Cs3Rb2CuBiSb in R3m, at 4 GPa by BEEF-vdW → computed smallest valence-to-conduction band gap at the same k-point 1.423 eV
Ge3C4 in No. 12 by r²SCAN0 → computed smallest valence-to-conduction band gap at the same k-point 2.672 eV
C3ClN in No. 11, pressurized to 3 GPa by r²SCAN+D3(BJ) → computed smallest valence-to-conduction band gap at the same k-point 3.587 eV
Sc8Te3Se9 in C2, +4.5% biaxial strain in the (010) plane by LC-ωPBE → computed smallest valence-to-conduction band gap at the same k-point 5.801 eV
LiRbSe in No. 129, under uniaxial strain of +1.2% in the [100] direction by PBE0@PBE → computed smallest valence-to-conduction band gap at the same k-point 4.143 eV
CsInSe3 in Cc by HSE → computed smallest valence-to-conduction band gap at the same k-point 2.668 eV
Nb2O5 in No. 62 by HSE → computed smallest valence-to-conduction band gap at the same k-point 4.442 eV, median energy of optical transitions 8.543 eV [observed: Nb2O5 (orthorhombic, Pbam): band gap = 3.5 eV]
PtBaO3 in No. 194 by HSE → computed smallest valence-to-conduction band gap at the same k-point 3.844 eV
C4H12F4O2S2Sn2 in No. 2 by HISS+SOC → computed smallest valence-to-conduction band gap at the same k-point 5.897 eV
Hg4ZnMgS6 in No. 8 by WC → computed smallest valence-to-conduction band gap at the same k-point 0.457 eV
C9H7N3 in P-1 by HSE06+D3(BJ) → computed smallest valence-to-conduction band gap at the same k-point 2.985 eV
PbTl2Ge2Te4 in No. 12 by BEEF-vdW → computed smallest valence-to-conduction band gap at the same k-point 0.727 eV